First-principles data

α-cristobalite SiO2(101) with 4.9 Q³ silanols/nm², Se atom (in C5H14OSbSeSi; bonded to Si and Sb) of the adsorbed product of the step O-Sb(OEt)2* + Se(SiMe3)2 → O-Sb(OEt)(Se(SiMe3))* + SiMe3(OEt) (earlier: Sb(OEt)3 binds at O-H and loses OEt as EtOH), coverage 0.61 per nm²; r2SCAN+rVV10 (remark: the product may have lower forms); bond length d(Se-Si): 2.31 Å; bond length d(Se-Sb): 2.54 Å; z − z(top heavy atom of the adsorbate-free surface): 2.6 Å